Simulation summary

| Compound | Space group | Method | Result |
|---|---|---|---|
| hexagonal Mg₁₄NiZn | P6̄m2 | r2SCAN | avg. Bader charge (Mg) 0.62 e; avg. Bader charge (Ni) -3.97 e; avg. Bader charge (Zn) -2.70 e |
| tetragonal BaW₂P₂ | I4/mmm | r2SCAN | avg. Bader charge (Ba) 1.32 e; avg. Bader charge (W) 0.60 e; avg. Bader charge (P) -1.26 e |
| tetragonal CaPd₆Au₂ | P4₂/mnm | r2SCAN | avg. Bader charge (Ca) 1.34 e; avg. Bader charge (Pd) -0.10 e; avg. Bader charge (Au) -0.36 e |
| tetragonal La₆Sn₃O₂ | I4/mmm | r2SCAN | avg. Bader charge (La) 1.46 e; avg. Bader charge (Sn) -1.97 e; avg. Bader charge (O) -1.43 e |
| TiCuAuGa | F-43m | r2SCAN | avg. Bader charge (Ti) 1.40 e; avg. Bader charge (Cu) 0.01 e; avg. Bader charge (Au) -1.18 e; avg. Bader charge (Ga) -0.23 e |
| PbSnO3 | Fd-3m | r2SCAN | avg. Bader charge (Pb) 1.29 e; avg. Bader charge (Sn) 2.58 e; avg. Bader charge (O) -1.29 e |
| orthorhombic Rb(N₂)(N₃) | Pmmn | r²SCAN+rVV10 | avg. Bader charge (Rb) 0.89 e; avg. Bader charge (N) -0.18 e |
| cubic UNpNiOs | F4̄3m | r2SCAN | avg. Bader charge (U) 0.63 e; avg. Bader charge (Np) 0.64 e; avg. Bader charge (Ni) -0.30 e; avg. Bader charge (Os) -0.97 e |